Calculations on the reaction CH<sub>2</sub>OH(g) + e⁻ → HOCH⁺(g) + H(g) + 2e⁻ (parent molecule: hydroxymethyl radical) with B2GP-PLYP-D3(BJ)//ωB97X-D3(BJ) (remark: not checked against measurements) yield a thermodynamic threshold (T = 0 K) of 12.25 eV.

With B2GP-PLYP-D3(BJ)//ωB97X-D3(BJ), we obtain for the gas-phase dissociative electron attachment e⁻ + Mg(NH2)(NEt2) → Mg(NH2)⁻ + NEt2 (remark: not checked against measurements) a thermodynamic threshold (T = 0 K) of 2.09 eV.